[LDA] Zr2Cu2GeSiSb2 [P-4m2] (remark: doubtful: it includes the strain energy of another functional's geometry): E_f = -0.45 eV atom⁻¹
[PBEsol] trigonal Ta5NbC6 [P-3m1]: softest optical mode frequency at q = 0 (negative if unstable) = 82.77 cm^-1, phonon-induced electrical resistivity parallel to the basal plane at 300 K = 17.06 μΩ·cm, c-axis electron-phonon resistivity at 300 K = 17.80 μΩ·cm, electron-phonon coupling constant λ = 0.769, mean free path of electrons at 300 K = 4.474 nm
[PET-OMat-S (machine-learned potential)] tetragonal InTiSb [P4/nmm]: softest optical mode frequency at q = 0 (negative if unstable) = 49.56 cm^-1
[r2SCAN] Li2MgTiSe4 [P2/m]: mean distance d_avg of the 6 nearest atoms from the Ti site = 2.593 Å
[PBEsol] monoclinic GaIn3Ca2Te8 [Pm], biaxial ε∥ = +3.6%, (010) plane: volume = 34.0 Å^3/atom
[PBEsol] tetragonal Ca2SbAu [I4/mmm]: frequency of the highest optical mode at Γ in the computed cell = 201.6 cm^-1
[B3PW91] monoclinic ZnHgCd2Se4 [Cm], biaxial ε∥ = -0.8%, (001) plane: calculated band-gap energy = 1.40 eV
[PET-OMat-S (machine-learned potential)] cubic InAuHf [F-43m]: volume = 22.5 Å^3/atom